Computed values

At the HSE06 level, a regular Si-O bond adjacent to the SiO2/Si(001) interface (0.5 Å into the Si from interface 1, total charge 0, reaction: Si-O + H2 → Si-H + H-O) (remark: one path at one site in one model; not checked against measurements) shows an energy of the initial state relative to the neutral site alone and H2 in the gas of 0.16 eV, an energy of the transition state relative to the neutral site alone and H2 in the gas of 2.22 eV and an energy of the final state relative to the neutral site alone and H2 in the gas of 1.13 eV.

According to HISS, an N vacancy near the interface of Al2O3 on Al0.25Ga0.75N(0001) (3.5 Å into the Al0.25Ga0.75N from interface 2, the N face, (000-1), of Al0.25Ga0.75N against Al2O3, at a site bonded to 4 Ga) (remark: one site in one model; shallow levels aren't counted) has a stable charge with the Fermi level at the VBM of Al0.25Ga0.75N of 3 e and a stable charge with the Fermi level at the CBM of Al0.25Ga0.75N of -1 e.